First-principles data

Compound, Symmetry, Method, Band gap calculated with the r2SCANh hybrid functional [eV], "ΔEg (smallest vertical gap minus band gap, r²SCANh) [eV]"
lithium iron phosphate, Pnma, r2SCANh, 3.02, 0.04